In-Ga-Zn oxide (amorphous, 5:1:6 metal atomic ratio), O atom (neighbours Zn at 1.90 Å (which has 3 O), Zn at 2.00 Å (4 O), In at 2.05 Å (4 O); 2.77 Å from the defect) at an O vacancy with one H 2.7 Å away (charge 0; as H on metal; the missing O was bonded to 1 In and 3 Zn; the metals nearest to the vacant site are Zn at 1.9 Å, Zn at 2.0 Å, In at 2.2 Å, Zn at 2.2 Å and Zn at 3.1 Å) by LAK on r2SCAN geometries (remark: not checked against measurements; a learned potential made the glass; it may ionize in a larger cell; this form is never the stable one in HSE06) => ¹⁷O isotropic hfcc -58.3 MHz, ¹⁷O hyperfine coupling A_xx (smallest-magnitude principal value) -53.8 MHz, intermediate-magnitude principal value of the ¹⁷O hyperfine tensor -54.5 MHz, principal ¹⁷O HFCC (largest in magnitude) -66.7 MHz
the reaction SiHCl3* → SiHCl2* + Cl* on Co/Si-terminated CoSi(100) precovered with 3.4 CH2CHCH2 per nm², 1.17 nm² cell by harmonic transition-state theory on RPBE//rev-vdW-DF2 (remark: the layer rearranges into a higher form than its reference, and a lower one may exist; the barrier may be too high, as the path starts above the reactants' lowest state; the barrier may be too low, as DFT didn't follow the whole path) => lg(k_rev/s⁻¹) at 300 °C, site-normalised, unit coverages 4.7
atomic Zn adsorbed on Rh(111) precovered with 15.9 Zn per nm², 1.57 nm² cell by rev-vdW-DF2 (remark: this method missed its lab check on clean surfaces; the clean surface's cell may differ in width) => coverage-induced change in adsorption energy from the clean surface (positive if weaker) 1.27 eV
reaction MoH2Cp2* → MoH2(Cp)* + (Cp)* on Mo(110) by harmonic transition-state theory on rev-vdW-DF2 (remark: this method missed its lab check on barriers; an adsorbate's ring lies on the surface, and has nearly left its metal; it probably has a faster way to split) => lg(k_fwd/s⁻¹) at 200 °C 9.9, lg(k_fwd/s⁻¹) at 300 °C 10.6, lg(k_fwd/s⁻¹) at 400 °C 11.0
NbB2 (P6/mmm), Cl trapped at a vacancy of B, Cl next to 1 B by RPBE on rescaled r2SCAN geometries (remark: not checked against measurements; the real crystal is probably full of vacancies, unlike this ideal one; the small cell strains the interstitial, raising its energy) => E_b of interstitial Cl to the vacancy (no ZPE, E_b > 0 for attraction) 3.23 eV, trapping energy of interstitial chlorine at the vacancy (positive if trapping is favourable, including r2SCAN zero-point energy) 3.27 eV
amorphous In-Ga-Zn oxide (In:Ga:Zn = 2:3:1), Ga atom (bonded to 4 O at 1.82 to 1.89 Å), defect-free, quenched sample 4 by HSE06 on r2SCAN geometries (remark: such values missed their lab check; a learned potential made the glass) => quadrupole interaction constant C_Q of the ⁷¹Ga nucleus 14.0 MHz
β-Si₃N₄(0001) termination carrying 6.0 NH₂ + 6.0 NH per nm², surface N atom (bonded to H and Si, and to Si of the adsorbate; donating an H bond to N; level with the adsorbate-free surface's top heavy atom) beside the adsorbed product of the step N-Si(SiCl3)Cl2* + N2H4 → N-Si(SiCl3)Cl(NHNH2)* + HCl (earlier: Si2Cl6 binds at N-H and loses Cl as HCl; SiCl3 = trichlorosilyl), coverage = 0.67/nm2 by HSE06 ΔSCF on r2SCAN+rVV10 geometries (remark: its lab check passed, but had no case like this; the product may have lower forms) => N 1s binding energy (referenced to the vacuum level of the adsorbate-free surface, calibrated to one measured line) 401.62 eV, ΔBE(N 1s) vs. the substrate peak 1.18 eV
amorphous Ga-Zn mixed oxide with a molar Ga-to-Zn ratio of 2:1, O atom (neighbours Ga at 1.87 Å (which has 4 O), Ga at 1.87 Å (4 O), Zn at 1.92 Å (4 O); 3.9 Å from the defect) at an O vacancy (charge 0; the missing O was bonded to 3 Ga; nearest metals Ga at 1.4 Å, Ga at 2.2 Å, Ga at 2.8 Å, Zn at 3.3 Å and Ga at 3.3 Å) by LAK on r2SCAN geometries (remark: such values missed their lab check; a learned potential made the glass) => C_Q (e²qQ/h) of ¹⁷O 6.71 MHz, η (EFG) 0.36
non-crystalline GaF₃, ligand transfer F* + SiHCl(CH3)2 → Cl* + SiHF(CH3)2, which hands Cl to a top Ga atom (originally bonded to 5 F), A = 1.39 nm² per surface cell by HSE06-D3(BJ)//r2SCAN+rVV10 (remark: r2SCAN+rVV10 missed its lab check on barriers; one site of one small amorphous model) => intrinsic activation energy (relative to the adsorbed reactant) 0.26 eV, E_TS − E_separated reactants -0.29 eV, E_a,rev (from the adsorbed products) 0.95 eV
the gas-phase protolysis W(OH)3Cl3 + H2O → W(OH)4Cl2 + HCl by transition-state theory with Eckart tunneling on ωB97M-V//ωB97X-D3(BJ) (remark: this method missed its lab check on rates; a lower saddle may exist) => log10 k_HPL at 100 °C (k in cm³/molecule/s) -21.8, log10 k_HPL at 200 °C (k in cm³/molecule/s) -20.2, log10 k_HPL at 300 °C (k in cm³/molecule/s) -19.2, log10 k_HPL at 400 °C (k in cm³/molecule/s) -18.4
gaseous AlMe3(PMe3), name: trimethyl(trimethylphosphine)aluminium by G0W0@ωB97X-D3(BJ)//ωB97X-D3(BJ) (remark: not checked against measurements) => binding energy of occupied level 14 counted down from the HOMO, degenerate levels counted once 23.2 eV, binding energy of occupied level 15 counted down from the HOMO, degenerate levels counted once 25.0 eV
α-germanium monoselenide, Sn_{Se} by r2SCAN+rVV10 with HSE06 band edges (remark: a further charge may be stable; a charge may not be stable) => highest stable defect charge state 4 e
transition state of the gas-phase ligand metathesis of HfCl₄ with GeH₄ yielding HfHCl₃ and GeH₃Cl, on the singlet potential energy surface by ωB97X-D3(BJ) => forming Ge–Cl bond length 2.35 Å, MBO(Ge···Cl) for the bond being formed 0.64
In-Ga-Zn oxide (amorphous, 1:3:2 metal atomic ratio), O atom (bonded to 1 In and 2 Ga; 3.69 Å from the defect) at interstitial H (charge +1; as a hydroxyl; nearest metals Ga at 2.4 Å, Zn at 2.6 Å, In at 3.0 Å, Ga at 3.1 Å and Zn at 3.3 Å) by r2SCAN meta-GGA (remark: such values missed their lab check; a learned potential made the glass; the sign means little, as η is near 1) => C_Q (e²qQ/h) of ¹⁷O 4.65 MHz, η (EFG) 0.93
Ru substituting for Ni at the coincidence interface of NiAl(110) with Ta-terminated WC-type TaN(0001), one solute atom per 1.51 nm², matched at 13:20 surface cells, rotated by 16.1°, TaN strained by 1.5% and -0.6% by RPBE (remark: the same calculation in r2SCAN missed its lab check; an idealized interface, with no sites tried inside the TaN; the conductor would break within itself first) => change in Griffith work of interfacial separation per solute atom (Rice-Wang, negative if embrittling), solute on the NiAl fracture surface 0.22 eV
gaseous GeN, name: germanium mononitride by binary-encounter-Bethe (BEB) theory on G0W0 levels//ωB97X-D3(BJ) (remark: not checked against measurements) => electron-impact ionisation rate coefficient for Maxwellian electrons at kT = 2 eV 2.6e-16 m³/s, electron-impact ionisation rate coefficient for Maxwellian electrons at kT = 3 eV 1.9e-15 m³/s, electron-impact ionisation rate coefficient for Maxwellian electrons at kT = 5 eV 1.1e-14 m³/s, electron-impact ionisation rate coefficient for Maxwellian electrons at kT = 10 eV 4.8e-14 m³/s